Computed values

r2SCAN+rVV10 run on Sc2YSe3I3 (space group Pmmn) finished: average in-plane hole effective mass = 0.48 m_e
r2SCAN+rVV10 run on YLiI4 (space group P2/m) finished: average in-plane hole effective mass = 2.61 m_e